We ran PW91 on neutral Cu in an interstitial position (Cuᵢ) in rock-salt RbH (H-rich case, periodic cell with 32 atoms) (remark: doubtful: it includes the strain energy of another functional's geometry) and found that its formation energy is 1.81 eV. We ran PBE+D3(BJ) on a neutral Mo vacancy (next to 3 S and 3 Te) in TiMo3S4Te4 (P3m1) (36-atom cell, from the pure elements) and found that its formation energy is 3.92 eV. We ran LDA on the neutral N vacancy (V_N) in Mo1 N2 Ti1 (P6̄m2) (36-atom cell, chemical potentials of the pure elements) and found that its formation energy is 4.14 eV. When a neutral Bi-on-Sb antisite in Li6SbBi (R-3m) (under -0.5% of biaxial strain in the (0001) plane ({111} on the underlying cubic axes), 32-atom cell, from the pure elements) is calculated with PBE (remark: doubtful: it includes the strain energy of another functional's geometry), the formation energy is 0.42 eV. We ran SevenNet-l3i5 (machine-learned potential) on the neutral Th vacancy (V_Th) in C1 Fe2 Si1 Th1 (Cmcm) (30-atom cell, chemical potentials of the pure elements) and found that its formation energy is 4.28 eV. We ran PBEsol on a neutral S vacancy in Cd4SSe3 (P3m1) (32-atom cell, from the pure elements) and found that its formation energy is 2.69 eV. When the neutral Hg vacancy (V_Hg) (next to 3 Se and 1 Te) in Cd2 Hg2 Se3 Te1 (Pm) (32-atom cell, chemical potentials of the pure elements) is calculated with PBEsol, the formation energy is 1.85 eV. When the neutral As vacancy (V_As) (site 1 of 3) in As5 Ga3 In3 P1 (Pmm2) (24-atom cell, chemical potentials of the pure elements) is calculated with r²SCAN (remark: doubtful), the formation energy is 2.74 eV. When the neutral Hf vacancy (V_Hf) (site 4 of 4) in Hf8 N5 (P4̄m2) (N-rich case, periodic cell with 26 atoms) is calculated with r²SCAN, the formation energy is 0.98 eV. We ran PBEsol on the neutral O vacancy (V_O) (next to 2 Cd and 4 Mg) in Cd1 Mg6 O8 Zn1 (P4/mmm) (32-atom cell, chemical potentials of the pure elements) and found that its formation energy is 3.89 eV. When neutral antisite Te on the Cu sublattice (Te_Cu) in chalcopyrite CuGaTe₂ (I4̄2d) (32-atom cell, chemical potentials of the pure elements) is calculated with RPBE (remark: doubtful: it includes the strain energy of another functional's geometry), the formation energy is 2.47 eV. We ran PET-OMat-S+D3(BJ) (machine-learned potential) on neutral antisite Zn on the Te sublattice (Zn_Te) (site 1 of 2) in Te1 Zn1 (P6₃mc) (Te-rich case, periodic cell with 32 atoms) and found that its formation energy is 4.18 eV. When the neutral Sn vacancy (V_Sn) in Hf1 O4 Sn1 (P4̄2₁m) (48-atom cell, chemical potentials of the pure elements) is calculated with PBEsol, the formation energy is 12.12 eV. When a neutral O interstitial in HfZr3O8 (I-42m) (24-atom cell, from the pure elements) is calculated with r²SCAN (remark: doubtful: it includes the strain energy of another functional's geometry), the formation energy is 1.72 eV. When a neutral Se-on-Te antisite (next to 1 Se and 1 Te) in TeSe (P2) (24-atom cell, Se-rich) is calculated with rVV10, the formation energy is 0.00 eV. When neutral H in an interstitial position (Hᵢ) in wurtzite CdTe (P6₃mc) (Te-rich case, periodic cell with 36 atoms) is calculated with PET-OMAD-S (machine-learned potential), the formation energy is 1.16 eV. We ran r²SCAN on the neutral Si vacancy (V_Si) (site 5 of 5) in Ge1 N8 Si5 (Pm) (28-atom cell, chemical potentials of the pure elements) (remark: doubtful: it includes the strain energy of another functional's geometry) and found that its formation energy is 11.78 eV. When neutral antisite Hf on the W sublattice (Hf_W) in Hf1 Ti1 W4 (F4̄3m) (24-atom cell, chemical potentials of the pure elements) is calculated with PBE, the formation energy is 0.85 eV. We ran MACE-MPA-0 (machine-learned potential) on a neutral Ag interstitial (Agᵢ) in Ag3 In3 Mg2 (P6̄m2) (24-atom cell, chemical potentials of the pure elements) and found that its formation energy is 0.98 eV. When the neutral Co vacancy (V_Co) in Co1 Ni1 Si4 (P4/mmm) (24-atom cell, chemical potentials of the pure elements) is calculated with PBEsol, the formation energy is 3.25 eV. We ran PET-OMat-S (machine-learned potential) on the neutral Sr vacancy (V_Sr) in cubic perovskite SrTiO₃ (35-atom cell, chemical potentials of the pure elements) and found that its formation energy is 8.12 eV. We ran PBEsol on a neutral As vacancy in CuPt-ordered Ga2PAs (R3m) (28-atom cell, from the pure elements) (remark: doubtful: it includes the strain energy of another functional's geometry) and found that its formation energy is 3.23 eV. We ran PET-OMat-S (machine-learned potential) on a neutral I vacancy in Li2HgI4 (P-42m) (28-atom cell, from the pure elements) and found that its formation energy is 1.74 eV. When the neutral Si vacancy (V_Si) in Ru2 Si2 Y1 (I4/mmm) (25-atom cell, chemical potentials of the pure elements) is calculated with PET-MAD-S 1.6 (machine-learned potential), the formation energy is 4.57 eV. We ran PBE on a neutral S-on-Se antisite in Cd4S3Se (P3m1) (32-atom cell, from the pure elements) (remark: doubtful: it includes the strain energy of another functional's geometry) and found that its formation energy is -0.25 eV. We ran rev-vdW-DF2 on a neutral Se vacancy (next to 3 Nb) in NbWSe2Te2 (P3m1) (24-atom cell, from the pure elements) and found that its formation energy is 2.67 eV. When the neutral P vacancy (V_P) in Al2 As1 P1 (R3m) (28-atom supercell under +1.2% (0001) biaxial strain ({111} of the parent cubic lattice), pure-element chemical potentials) is calculated with MACE-MPA-0 (machine-learned potential), the formation energy is 3.71 eV. We ran optB88-vdW on the neutral Ga vacancy (V_Ga) (site 1 of 8) in Ga2 Se1 Te1 (P3m1) (48-atom cell, chemical potentials of the pure elements) (remark: doubtful: it includes the strain energy of another functional's geometry) and found that its formation energy is 2.60 eV. We ran vdW-DF-C09 on neutral F in an interstitial position (Fᵢ) in Pt1 Se1 Te1 (P3m1) (27-atom cell, chemical potentials of the pure elements) (remark: doubtful: it includes the strain energy of another functional's geometry) and found that its formation energy is -0.67 eV. When a neutral N vacancy (next to 1 Al and 3 B) in AlBN2 (P3m1) (36-atom cell, from the pure elements) is calculated with PBE (remark: doubtful: it includes the strain energy of another functional's geometry), the formation energy is 4.85 eV. When neutral Li in an interstitial position (Liᵢ) in O2 Si1 (P1) (Si-rich case, periodic cell with 24 atoms) is calculated with MACE-MPA-0 (machine-learned potential), the formation energy is -1.02 eV. When a neutral Se interstitial (Seᵢ) in S1 Se1 Sn3 Te1 (P3m1) (24-atom cell, chemical potentials of the pure elements) is calculated with PBEsol, the formation energy is 2.22 eV.